Computed values

Formula, System, Theory, Remark, "qB(reacting O, TS) [e]", "qB(reacting H, TS) [e]", "qB(reacting Hf, TS) [e]", "qB(reacting N, TS) [e]"
amorphous SiO2 with a surface OH concentration of 4.1 per nm², "reaction O-H* + (O)2Hf(C5H5)(NMe2)* → (O)3Hf(C5H5)* + HNMe2 (later ligand exchange; following O-H* + HfCp(NMe2)3 → O-Hf(C5H5)(NMe2)2* + HNMe2 and then O-H* + O-Hf(C5H5)(NMe2)2* → (O)2Hf(C5H5)(NMe2)* + HNMe2; the grafted Hf is bonded to two O of the surface), 1.45 nm² cell", r2SCAN+rVV10, one patch of a glass that a learned potential made, -1.49, 0.54, 2.53, -1.17